Computed values

Task: estimate the TASK on r²SCAN geometries result for monoclinic β-Ga2O3 (C2/m) with 1.67% of the Ga atoms replaced by W (6.3×10²⁰ cm⁻³) (uncharged dopants in a regular array, each next to 6 oxygen atoms, r2SCAN lattice as before doping, mirror-only site symmetry, SOC ignored) (remark: not checked against measurements).
Answer: calculated mean energy of the second-lowest majority-spin W d level in the gap (above the valence band edge) 3.87 eV, calculated bottom of the second-lowest majority-spin W d level in the gap (above the valence band edge) 3.86 eV, calculated top of the second-lowest majority-spin W d level in the gap (above the valence band edge) 3.88 eV, filling of the second-lowest majority-spin W d level in the gap 100 % and share on W of the second-lowest majority-spin W d level in the gap 79 %